compound	space group	case	method	electron affinity (EA) [eV]
In$_3$P$_2$As(100) surface	C2, #5	film thickness 6.3 Å	HSEsol	4.31